Computed values

* SrPtP2 [Cmcm]: DFT-r2SCAN ⟨q$_{Bader}$⟩(Sr) 1.45 e, ⟨q$_{Bader}$⟩(Pt) -0.55 e, ⟨q$_{Bader}$⟩(P) -0.45 e
* Y8CuSe7 [Fm-3m]: DFT-r2SCAN plasma energy ħω_p 3.42 eV, v$_{F}$,rms 4.28 ×10⁵ m/s, bulk resistivity × electron mean free path 20.5 ×10⁻¹⁶ Ω m²
* Au$_{3}$Sn$_{2}$Ge [Cmc2$_{1}$]: DFT-r2SCAN width of the hyperbolic frequency range 0.00 eV, absorptive part ε$_{2}$ of the interband dielectric function averaged from 800 to 2500 nm 51
* K$_{2}$NaPuO$_{5}$ [Immm]: DFT-r2SCAN magnitude of the Pu spin magnetic moment with spin-orbit coupling 1.01 μB
* HgAlSe [P$\bar{6}$m2]: DFT-HSE06 theoretical electronic band gap 0.1 eV
* Ba4RhAg2 [C2/m]: DFT-r2SCAN spectral position of the reflectivity minimum 420 nm, reflectance at the dip minimum 47 %
* Cr$_{5}$Rh$_{6}$Pt [Immm]: DFT-r2SCAN G 118 GPa, elastic modulus 295 GPa, Poisson ratio 0.26, crystal density 10.8 g/cc, K 201 GPa, A^U 0.72
* PrNi$_{2}$Sb$_{2}$ [I4/mmm], 121Sb Mössbauer spectroscopy: DFT-r2SCAN Sb IS vs. InSb 1.73 mm/s, eQV_zz(Sb) -9.17 mm/s, principal EFG component V$_{zz}$ at the Sb site 20.9 ×10²¹ V/m², quadrupole asymmetry parameter for antimony 0.00
* ZrPt [Pnma]: DFT-r2SCAN ⟨q$_{Bader}$⟩(Zr) 1.78 e, ⟨q$_{Bader}$⟩(Pt) -1.78 e
* Mn$_{2}$C [Pnnm]: DFT-r2SCAN enthalpy of formation -0.1 eV atom⁻¹
* FePd$_{4}$Cu$_{3}$ [C2/m]: DFT-r2SCAN cell volume per atom 14 Å³ per atom
* RbBrCl$_{3}$ [P1]: r²SCAN+rVV10 effective hole mass along a direction tilted 5° from the normal to the b–c plane 1.3 mₑ, effective hole mass along a direction 4 degrees from the crystallographic b axis 15 mₑ
* Cs$_{5}$KBi$_{2}$ [P$\bar{6}$m2]: DFT-HSE06 theoretical electronic band gap 0.3 eV
* AgGeSiP$_{3}$ [Cm]: DFT-r2SCAN G 41.5 GPa, elastic modulus 107 GPa, Poisson ratio 0.29, crystal density 4.15 g/cc, K 85.9 GPa, A^U 1.0
* K$_{2}$Na$_{2}$AcO$_{4}$ [C2/m]: DFT-HSE06 theoretical lowest direct bandgap 0.72 eV
* Hf$_{4}$NbSn$_{3}$ [I4/mcm]: DFT-r2SCAN cell volume per atom 21 Å³ per atom
* LaCeCu2O2Se2 [P4mm]: r²SCAN shifted to the HSE06 gap refractive index n (λ → ∞) 2.41, optical permittivity ε$_{opt}$ 5.81, 589 nm refractive index 2.51, birefringence in the long-wavelength limit 0.081, birefringence at 589 nm 0.098, direct absorption edge (α = 1 μm⁻¹) 2.97 eV
* VFe2Co [P4/mmm]: DFT-r2SCAN G 89.6 GPa, elastic modulus 227 GPa, Poisson ratio 0.26, crystal density 7.68 g/cc, K 160 GPa, A^U 0.40
* Ti$_{4}$WC$_{5}$ [R$\bar{3}$m]: DFT-r2SCAN theoretical band gap with SOC 0.00 eV
* Y$_{3}$IrGa$_{5}$ [P$\bar{6}$2m]: DFT-r2SCAN resistivity–mean free path product along the worst axis 28.8 ×10⁻¹⁶ Ω m²
* Ba$_{2}$SiS$_{4}$ (barium orthothiosilicate) [P2$_{1}$/m]: r²SCAN+rVV10 elastic stiffness constant C$_{44}$ 22.7 GPa, elastic stiffness constant C$_{55}$ 23.8 GPa, elastic stiffness constant C$_{66}$ 14.4 GPa, elastic stiffness constant C$_{15}$ -17.1 GPa, elastic stiffness constant C$_{25}$ 0.5 GPa, elastic stiffness constant C$_{35}$ -1.0 GPa
* La$_{9}$Bi$_{5}$O$_{5}$ [P4/n]: r²SCAN+rVV10 (remark: metallic, and in good metals electrons carry most of the heat) B/G 2.11, compressional wave velocity 3.87 km/s, transverse sound velocity 2.08 km/s, average sound velocity 2.33 km/s, T$_{D}$ 230 K, theoretical minimum κ$_{L}$ 0.49 W/m·K
* C$_{20}$H$_{18}$CoN$_{6}$O$_{10}$ [P$\bar{1}$]: r²SCAN+rVV10 ⟨q$_{Bader}$⟩(Co) 1.42 e, ⟨q$_{Bader}$⟩(C) 0.65 e, ⟨q$_{Bader}$⟩(O) -1.25 e, ⟨q$_{Bader}$⟩(N) -1.33 e, ⟨q$_{Bader}$⟩(H) 0.34 e
* Ti$_{5}$Al$_{2}$Sn [I4/mcm]: DFT-r2SCAN net spin moment 0.3 μ_B/atom
* Ta$_{2}$CP [P6$_{3}$/mmc]: DFT-r2SCAN (remark: metallic, and in good metals electrons carry most of the heat) B/G 1.61, compressional wave velocity 6.07 km/s, transverse sound velocity 3.54 km/s, average sound velocity 3.92 km/s, T$_{D}$ 491 K, theoretical minimum κ$_{L}$ 1.3 W/m·K
* MnTeS [F-43m]: DFT-r2SCAN hull distance 139 meV/atom, cohesive energy (E$_{coh}$) 3.43 eV atom⁻¹, crystal density 5.13 g/cc, formation enthalpy with spin-orbit coupling -0.610 eV atom⁻¹
* Zr3Ru2 [P4/mmm]: DFT-r2SCAN absorptive part ε$_{2}$ of the interband dielectric function averaged from 800 to 2500 nm 43
* C$_{14}$H$_{12}$Cl$_{2}$CuN$_{4}$S$_{2}$ [P2$_{1}$]: r²SCAN+rVV10 H–Cl nearest-neighbor distance 2.24 angstrom, Cu–Cl nearest-neighbor distance 2.30 angstrom
* Y$_{2}$AlTe [Cmcm]: r²SCAN+rVV10 unscreened Drude plasma energy 2.74 eV, lowest principal unscreened plasma frequency 2.20 eV, energy of the lowest plasmon mode 14.64 eV, solar-weighted absorptance of an optically thick sample 56 %, VLT (10 nm film) 44 %, width of the hyperbolic frequency range 0.00 eV
* Ca$_{5}$Al$_{2}$ [Ibam]: DFT-r2SCAN Ca–Al nearest-neighbor distance 3.18 angstrom
* C$_{12}$H$_{10}$Br$_{2}$ [C2/c]: r²SCAN+rVV10 enthalpy of formation 0.0 eV atom⁻¹
* HfTa$_{2}$B$_{4}$ [Immm]: DFT-r2SCAN bulk elastic modulus 284 GPa